Task: estimate the LDA result for orthorhombic ordered ZrS0.5Se1.5 (Pmn21) (remark: doubtful: it includes the strain energy of another functional's geometry).
Answer: formation energy -1.41 eV/atom

Q: What does PET-OMat-S (machine-learned potential) give for orthorhombic NiHfGe (Pnma)?
A: The mean atomic volume is 15.4 Å^3/atom.

Task: estimate the PBEsol result for a Cd substitutional on Ca (CdCa) in rhombohedral BiCaBa2O6 (R-3) (1-in-4 replacement).
Answer: energy of substitution 4.16 eV

Q: What does HSE06 give for the (1 0 1) surface plane of tetragonal FeMn2B2 (P4/mbm) (9.0 Å thick layer)?
A: The DOS near E_F (about ±0.2 eV) is 0.327 states/eV per atom, the DOS spin polarization near E_F is 12.40 % and the highest spin magnetic moment among all atomic sites is 3.634 Bohr magnetons.

Task: estimate the HSE06 result for Se substituting for Te (site 3 of 6) in CdHg3Zn2Te6 (Pm) (1 in 12).
Answer: theoretical largest E_g near the Fermi energy 0.635 eV and theoretical ε(lowest unoccupied) − ε(highest occupied) 0.635 eV

Task: estimate the PBEsol result for a neutral Ta monovacancy (VTa) in rhombohedral Ni9Ta2Y (R-3m) (36-atom supercell, elemental reference states).
Answer: defect formation enthalpy ΔH_f 2.70 eV

Task: estimate the LDA result for orthorhombic ReW3Se8 (Pmm2) (remark: doubtful: the average over energy may be far from the value at the Fermi level itself, and can even change the other way).
Answer: DOS near E_F (about ±0.4 eV) 0.221 states/eV per atom

Q: What does HSE06 give for an Au substitutional on Pt (AuPt) (8-fold site) in monoclinic Pd2Pt6Ca2P (Cm) (1-in-18 replacement)?
A: The DOS near E_F (about ±0.4 eV) is 0.353 states/eV per atom.

Task: estimate the r2SCAN+SOC result for a W substitutional on Pt (WPt) (site 1 of 2) in D0c AlPt3 (W doping level: 4.17%) (remark: doubtful: this method may have relaxed the cell to another structure than the given one).
Answer: DOS near E_F (about ±0.4 eV) 0.498 states/eV per atom

Task: estimate the r²SCAN result for the (1 1 0) surface plane of tetragonal AuPd5Mg4 (P4/mmm) (9.1 Å thick layer).
Answer: E_surf 1.16 J m-2

Task: estimate the r²SCAN result for a (010) slab of Al4AuPtBa2 (~8 Å thick, indexed on the ordered crystal's axes, outermost Al replaced by Sn) (remark: doubtful).
Answer: DOS near E_F (about ±0.2 eV) 0.383 states/eV per atom

Q: What does DD-r2SCANH give for a neutral Si-on-C antisite (next to 2 C) in SiC (Amm2) (48-atom cell)?
A: The theoretical largest E_g near the Fermi energy is 1.138 eV and the theoretical ε(lowest unoccupied) − ε(highest occupied) is 1.138 eV.
Experiment gives undoped SiC (α, P63mc) a band gap of 3.0 eV (300 K).

Q: What does vdW-DF2 give for neutral antisite Al on the Y sublattice (AlY) in monoclinic Al2ScYN4 (P2/m) (32-atom supercell, elemental reference states) (remark: doubtful: it includes the strain energy of another functional's geometry)?
A: The defect formation enthalpy ΔH_f is -0.11 eV.

Task: estimate the GAM result for a Cd substitutional on In (CdIn) (site 4 of 4) in trigonal Ga2In4As3Sb3 (P3m1) (1-in-12 replacement).
Answer: theoretical ε(lowest unoccupied) − ε(highest occupied) 0.000 eV

Task: estimate the PBEsol result for tetragonal In3Zr2 (P4/m).
Answer: theoretical E_g 0.00 eV

Q: What does LDA give for Pb4SnS5 (C2/m)?
A: The theoretical ε(lowest unoccupied) − ε(highest occupied) is 0.165 eV.

Q: What does r²SCAN give for a Cu substitutional on Zn (CuZn) in triclinic ZnSn2PbS4 (P1) (1-in-4 replacement)?
A: The energy of substitution is 1.67 eV.

Q: What does HSEsol+SOC give for the (0 0 1) surface plane of orthorhombic plumbic oxide (Pnnm) (8.5 Å thick layer) (remark: doubtful: it includes the strain energy of another functional's geometry)?
A: The E_surf is 1.43 J m-2.

Task: estimate the MACE-MPA-0 (machine-learned potential) result for the (1 1 0) surface plane of monoclinic Ga2Ni5Pt2 (C2/m) (6.8 Å thick layer).
Answer: E_surf 1.97 J m-2

Task: estimate the PBEsol result for the (10-10) surface of BaPd2Au (R-3m) (5.3 Å film).
Answer: DOS near E_F (about ±0.2 eV) 0.419 states/eV per atom

Task: estimate the WC result for a Sn substitutional on Te (SnTe) (4-fold site) in tetragonal digallium pentatelluride (I4/m) (1-in-20 replacement) (remark: doubtful: it includes the strain energy of another functional's geometry).
Answer: energy of substitution -0.24 eV

Task: estimate the PBEsol result for the (1 1 0) surface plane of orthorhombic AlLu2LaO6 (Pmn21) (9.3 Å thick layer).
Answer: E_vac − E_VBM 4.21 eV

Task: estimate the BEEF-vdW result for a neutral Se vacancy (site 8 of 8) in ZrTiSn2Se8 (P3m1) (48-atom cell, from the pure elements) (remark: doubtful: it includes the strain energy of another functional's geometry).
Answer: defect formation enthalpy ΔH_f 3.04 eV

Task: estimate the PBEsol result for rhombohedral ordered Hg0.5Mg0.5Te (R3m).
Answer: formation energy -0.47 eV/atom

Q: What does HSE06 give for a neutral F monovacancy (VF) (next to 1 Cr and 1 Mn) in monoclinic ZnMnCr2F8 (C2/m) (24-atom simulation cell) (remark: not the ground state)?
A: The mean outward displacement of first-shell atoms from the defect site is -0.256 Å and the displacement d_max of the most displaced host atom is 0.484 Å.

Q: What does r²SCAN give for hexagonal SnAuHf4N2 (P-6m2)?
A: The a is 3.258 Å and the cell parameter along the c axis is 14.12 Å.

Q: What does r²SCAN give for monoclinic Pb11AlMg3S15 (Cm)?
A: The theoretical largest E_g near the Fermi energy is 0.873 eV and the theoretical ε(lowest unoccupied) − ε(highest occupied) is 0.000 eV.

Q: What does LDA give for a neutral As-on-Sb antisite (site 5 of 6) in Ga2Al2AsSb3 (Cm) (48-atom cell, from the pure elements) (remark: doubtful: it includes the strain energy of another functional's geometry)?
A: The defect formation enthalpy ΔH_f is -0.25 eV.

Task: estimate the r²SCAN result for the (100) surface of In4GeS3 (I4/mmm) (5.6 Å film).
Answer: nearest-neighbor distance averaged over all atoms 2.728 Å, film thickness (nucleus to nucleus) 4.014 Å and separation of the closest pair of atoms 2.693 Å

Task: estimate the r²SCAN result for a N substitutional on O (NO) (next to 2 Ir and 1 Ni) in tetragonal NiIrO4 (I41md) (1-in-16 replacement).
Answer: a 6.239 Å, cell parameter along the c axis 6.074 Å, ⟨d_NN⟩ (dopant site, 3-fold coordination) 1.894 Å and volumetric strain based on volume per atom -0.487 %

Q: What does r2SCAN+rVV10 give for a Cl substitutional on O (ClO) in orthorhombic Sn2CN2O (Pccn) (1-in-8 replacement)?
A: The total magnetic moment per cell is 1 Bohr magnetons and the highest spin magnetic moment among all atomic sites is 0.071 Bohr magnetons.

Q: What does PBEsol give for the (1 0 0) surface plane of tetragonal Bi2Y2Ba2S (I4/mmm) (10.3 Å thick layer)?
A: The work function φ is 2.57 eV.